Simulation summary

spinel cadmium dichromium tetraoxide, NM calculation
functional: GGA-PBEsol
energy relative to the ferromagnetic start: 1358 meV per Cr atom

NiAs-type chromium monoantimonide, NM calculation
functional: PW91
remark: doubtful: it includes the strain energy of another functional's geometry
energy relative to the ferromagnetic start: 602.6 meV per Cr atom